First-principles data

## ScTi₂AlN in P4/mmm, #123
DFT (r2SCAN) results
shortest Ti–N bond length: 2.07 angstrom
shortest Sc–N bond length: 2.17 angstrom
shortest Sc–Al bond length: 2.92 angstrom

## Cu₂Ag₅ in I4/mmm, #139
DFT (r2SCAN) results
shortest Cu–Ag bond length: 2.69 angstrom
nearest-neighbour Ag–Ag distance: 2.85 angstrom